DFT results

* an O vacancy with added H near the interface of amorphous Al2O3 on bixbyite In2O3(001), 1.9 Å into the amorphous Al2O3 from interface 1: HSE06 hybrid DFT (remark: one site in one model; includes a wider rearrangement of the stack; a lower structure may be missing; the passivant doesn't stay bonded at the defect; its depth differs with its charge; not checked against measurements) binding energy (positive if bound) relative to interstitial H 4.9 Å into the amorphous Al2O3 (Fermi level at the VBM of bixbyite In2O3) 0.94 eV, binding energy (positive if bound) relative to interstitial H 4.9 Å into the amorphous Al2O3 (Fermi level at the CBM of bixbyite In2O3) 0.94 eV